Task: estimate the VASP (PBE, full mesh) result for Se in 7 µm of silicon, doped to 3e15 cm⁻³.
Answer: position of the first defect level above the top of the valence band 0.382 eV, E_CBM − E(last level) 0.433 eV and log10(J_dark) -16.9 A/cm²

Task: estimate the PBE plus HSE06's difference at one k-point, with HSE06 band edges result for the tellurium–gallium complex in a silicon layer of thickness 1.9 µm and dopant density 2×10¹⁴ cm⁻³.
Answer: position of the first defect level above the top of the valence band 1.00 eV and E_CBM − E(last level) 0.154 eV

Q: What does VASP (PBE, one k-point) give for 2 µm thick silicon with 5 × 10¹⁵ cm⁻³ background doping and S–Ga centers?
A: The position of the first defect level above the top of the valence band is 0.685 eV, the E_CBM − E(last level) is 0.469 eV and the log10(J_dark) is -16.9 A/cm².